First-principles data

CdAlInGeSbAs3 [No. 1]; r2SCAN0 (remark: doubtful: it includes the strain energy of another functional's geometry); ΔE_mix vs. Cm CdIn2GeSbAs3 and Cm CdAl2GeSbAs3: -2.155 meV per atom